Computed values

With r²SCAN with HSE06 band edges, we obtain for In_Mg in InMg2PN4 [#31] (at the chemical potentials of the host's decomposition phases) a formation energy (charge +1, Fermi level at VBM) of -2.05 eV, a formation energy (charge 0, Fermi level at VBM) of 1.12 eV and a formation energy (charge -1, Fermi level at VBM) of 4.81 eV.
With r²SCAN with HSE06 band edges, we obtain for O_P in AlGeP [#156] (Wyckoff position 1c at (2/3, 1/3, 0.41)) a N_unpaired (q = 0) of 1 and a N_unpaired (q = -1) of 0.00.
Calculations on the (10-11) surface plane of Mn2SrSb2 [#164] (Mn-terminated, with Sb beneath, from the bulk band edges) with r²SCAN+rVV10 yield an ionization potential (IP) of 3.60 eV.
Calculations on Sr_Ag in AgNa3O2 [#72] with DFT-HSE06 yield a transition level ε(+/0) measured from the VBM of 2.08 eV and a transition level ε(+/0) measured down from the CBM of 0.20 eV.